formula	symmetry	method	result
C7H7NO5U	P-1	r2SCAN+rVV10 shifted to the HSE06 gap	direct absorption edge (α = 1 μm⁻¹) 3.94 eV; calculated absorption onset relative to the band gap 0.10 eV; direct absorption edge (α = 10 μm⁻¹) 4.80 eV; direct-transition absorption coefficient α(589 nm) 0.00 per μm; photovoltaic efficiency limit of a 0.5 μm film from direct optical transitions 0.1 %
strontium aluminum fluoride (SrAlF5)	P212121	DFT-r2SCAN	E_hull 10 meV/atom; energy of cohesion 5.44 eV atom⁻¹; mass density 4.06 g/cm3
LaNiSi	P-6m2	DFT-r2SCAN	real part ε1 of the complex permittivity for 633 nm light -0.64; imaginary part of the dielectric function at 633 nm 10
La2Si2I	Imma	r2SCAN+rVV10	volume 29.3 Å³ per atom
Sr2Pt3Au4	Fmmm	DFT-r2SCAN	colour parameter L* 79; a* (CIELAB colour) 1; yellowness (b*) 2; CIELAB chroma C* 2
Ca6Zn5Al	Cmmm	DFT-r2SCAN	calculated bandgap 0.00 eV
BaSr7Ti8O24	Pm-3m	DFT-r2SCAN	B/G 1.56; longitudinal elastic wave velocity (vl) 8.16 km s⁻¹; vt 4.79 km s⁻¹; Debye sound velocity vD 5.31 km s⁻¹; Debye temperature θD 690 K; minimum lattice thermal conductivity 1.9 W/(m·K)
SrFe4Al8	I4/mmm	DFT-r2SCAN	volume 15.3 Å³ per atom
CuCr2O7·2H2O	P21/c	r2SCAN+U+rVV10	θCW 1.4 K
GdIrBr6	C2	r2SCAN+rVV10	average spin moment per Gd atom including induced moments 7 Bohr magnetons
AgFeCr4Se8	F-43m	r2SCAN with spin–orbit coupling	orbital moment μL of Ag for spins parallel to the a axis 0.006 Bohr magnetons; orbital moment μL of Fe for spins parallel to the a axis 0.071 Bohr magnetons; orbital moment μL of Cr for spins parallel to the a axis -0.007 Bohr magnetons
C11H10N2O3	P21/m	DFT-HSE06	calculated bandgap 2.73 eV
K3Ac2PuO6	C2/m	r2SCAN+U	Pu spin moment magnitude (with SOC) 4.28 Bohr magnetons
BaSrMgNbO6	F-43m	DFT-r2SCAN	formation energy from the elements -2.93 eV atom⁻¹
Zr2Ga3Al3	Pmmm	DFT-r2SCAN	N(EF) 0.45 per eV per atom
Sr2ScNpO6	P21/c	r2SCAN shifted to the HSE06 gap	n(0) 1.98; optical permittivity ε_opt 3.91; n at 589 nm 2.02; Δn(λ → ∞) 0.023; refractive-index anisotropy at 589 nm 0.028; Abbe number (νd) 34